Formula & Symmetry & System & Method & Remark & Result \\
\hline
amorphous In-Ga-Zn-O (In:Ga:Zn = 2:1:1) & - & In atom (bonded to 5 O; 2.95 Å from the defect) at interstitial H (charge -1; as a hydroxyl; nearest metals Zn at 2.1 Å, Zn at 2.3 Å, Ga at 2.3 Å, In at 2.7 Å and In at 3.0 Å) & DFT (r2SCAN) & such values missed their lab check, which had only other elements; a learned potential made the glass; it may ionize in a larger cell; metals trap two of the electrons, and in HSE06 such forms are almost never as stable as charge +1 & quadrupole coupling C_Q of ¹¹⁵In 192 MHz; field-gradient asymmetry η 0.32 \\
nickel film strained to the in-plane lattice constant of fcc Co(111) & - & - & rev-vdW-DF2 & the same calculation in r2SCAN+rVV10 missed its lab check on wetting & energy per atom to add monolayer 1 from the unstrained bulk metal (negative if it wets) -0.12 eV; energy per atom to add monolayer 2 from the unstrained bulk metal 0.02 eV; energy per atom to add monolayer 3 from the unstrained bulk metal 0.01 eV; change in surface energy from the first monolayer, against the bulk metal -0.35 J/m²; energy per atom to bury the first monolayer under the substrate's top layer 0.16 eV \\
interfacial O at coincident Ru(0001)/TaN(0001) (WC type, Ta-terminated) & - & 1 solute per 1.01 nm², 16:13 surface unit cell match, twist angle 13.9°, TaN strain 2.2% and 2.2% & DFT (PBEsol) & not checked against measurements; an idealized interface, with no sites tried inside the TaN & segregation energy from an interstitial site in bulk Ru (negative if bound) (most stable site) -3.81 eV \\
Si(100)-(2×1) surface with all dimers doubly occupied by F (one per dimer atom) & - & one impact of a neutral 25 eV Ar atom, incident along the normal, aimed at a point 0.1 Å from the middle of the widest gap between the top atoms, on a line that passes 1.89 Å from Si 1.2 Å below the top and 0.15 Å from Si 2.5 Å below the top, slab at 0 K, depths below the host's highest atom, negative above it & r2SCAN molecular dynamics & one trajectory, not a mean & kinetic energy of the projectile (at 1.2 fs) 25.03 eV; kinetic energy of the projectile (at 7.1 fs) 25.02 eV; kinetic energy of the projectile (at 13 fs) 24.95 eV; kinetic energy of the projectile (at 18.9 fs) 24.86 eV; kinetic energy of the projectile (at 24.9 fs) 24.36 eV; kinetic energy of the projectile (at 31 fs) 22.14 eV \\
supported Al_2 cluster on θ-TaN(0001) terminated by a complete NH layer at the next N positions & - & most favorable adsorption geometry found, cluster unreacted with the surface & DFT (PBEsol) & the same calculation in r2SCAN+rVV10 missed its lab check; an idealized termination & binding energy per atom against isolated adatoms (positive if bound) -0.30 eV; energy to detach one atom as an isolated adatom -0.61 eV; energy per atom relative to the bulk metal 0.33 eV; binding energy per atom against free atoms (positive if bound) 3.48 eV \\
NCCN/Mo(110) adsorption system & - & - & r2SCAN+rVV10//rev-vdW-DF2 & the same calculation in rev-vdW-DF2 missed its lab check & formation energy (against NH3(g), CH4(g) and H2(g)) 2.25 eV \\
O vacancy near the interface between amorphous HfO$_2$ and monolayer WSe$_2$, HfO$_2$ on top & - & in a-HfO$_2$, 1.5 Å from interface 2, site bonded to 3 Hf, E$_F$ at the monolayer WSe$_2$ VBM, referenced to molecular O$_2$ & HSE06+D3(BJ) & one site in one model; not checked against measurements & formation energy (charge +1) 4.77 eV; formation energy (charge 0) 6.59 eV \\
α-cristobalite SiO2(101) with 4.9 Si-CH3 per nm² & - & N atom (in C2H6N; bonded to 2 C, and to Si of the surface) of reacted Sn(NMe2)4 (split into C7H21N3Sn (with CH3 from the slab, with no bond to the surface) and C2H6N (on Si)), coverage 0.61 per nm² & HSE06 ΔSCF on r2SCAN+rVV10 geometries & its lab check passed, but had no case like this; other products may be lower & core-level N 1s binding energy (from the vacuum level of the adsorbate-free surface, calibrated to one measured line) 403.15 eV \\
dissociation of an isolated Mg(SiH$_3$)Cl molecule into Mg(SiH$_3$) and Cl⁻ upon capture of a free electron & - & - & ωB97M-V//ωB97X-D3(BJ) & not checked against measurements & thermochemical threshold energy at 0 K 1.32 eV \\
Σ5 (310)[001] symmetric tilt grain boundary in fcc Cu & - & 40-site bicrystal, 3.6 Å wide at its narrowest, GBs every 12 Å, 450 eV basis cutoff, strained along the GB normal at 0 K with lateral lattice constants fixed, ε = 0 at the pristine bicrystal length, positive = tensile & DFT (r2SCAN) & not fully relaxed & normal stress (at 16.5% strain) 10.7 GPa; normal stress (at 18% strain) 11.9 GPa \\
beta-silicon nitride & - & Si vacancy, charge 0, spin 1, about Cs symmetry, nucleus: N with 3 Si at 1.74 Å, 2.79 Å from the atom with the most spin, mean of 2 alike & hybrid DFT (HSE06) & - & net p spin on the atom (in its PAW sphere) 0.021 electrons \\
CrB-type NbB & Cmcm & - & LAK & not checked against measurements & ballistic conductance per area (across the (001) plane) 0.570 ×10¹⁵ S/m²; ballistic conductance per area (across the (100) plane) 0.446 ×10¹⁵ S/m²; ballistic conductance per area (across the (010) plane) 0.556 ×10¹⁵ S/m²; ballistic conductance per area (across the (110) plane) 0.460 ×10¹⁵ S/m²; ballistic conductance per area (across the (101) plane) 0.498 ×10¹⁵ S/m²; ballistic conductance per area (across the (011) plane) 0.570 ×10¹⁵ S/m² \\